DFT results

- hydroxylated anatase TiO2(001), with 4.7 terminal OH per nm², surface O atom (bonded to Ti, and to Ti of the adsorbate; accepting an H bond from O; level with the adsorbate-free surface's top heavy atom; one of 2 alike) beside the adsorbed product of the step O-H* + O-Ti(C5Me5)(OMe)2* → (O)2Ti(C5Me5)(OMe)* + MeOH (earlier: Ti(C5Me5)(OMe)3 binds at O-H and loses OMe as MeOH), coverage 0.78 per nm²: r2SCAN+rVV10 (remark: the real surface's full reconstruction is left out; the product may have lower forms) bond length O-Ti 1.82 Å, bond length O-Ti (to the adsorbate) 1.91 Å, hydrogen-bond length from H to its acceptor (accepted from O) 1.60 Å